DFT results

We ran DFT (r2SCAN) on the (10-2) surface of LaZnB5O10 (P21/c) (ending in LaO over BO) and found that its offset of occupied surface levels above the VB edge is 0.24 eV, its unoccupied surface-state depth (Ec − Ess) is 0.44 eV and its direction-averaged surface stress (tensile positive) is 0.9 N/m.
We ran DFT (r2SCAN) on a (10-10) slab of La₃AgGeS₇ (No. 173) (outermost layer S, subsurface S and La) and found that its offset of occupied surface levels above the VB edge is 0.21 eV and its direction-averaged surface stress (tensile positive) is 0.6 N/m.
We ran r2SCAN+U on a (100) slab of β-vanadium oxysulfate (No. 62) (outermost layer O (out of O₃S), subsurface O, V, O₂S (out of O₃S), O, O and O₃S) and found that its offset of occupied surface levels above the VB edge is 0.83 eV and its direction-averaged surface stress (tensile positive) is -0.1 N/m.
We ran DFT (r2SCAN) on a (010) slab of arsenopyrite (iron sulfarsenide) (outermost layer AsS, subsurface Fe) and found that its offset of occupied surface levels above the VB edge is 0.52 eV and its direction-averaged surface stress (tensile positive) is 0.4 N/m.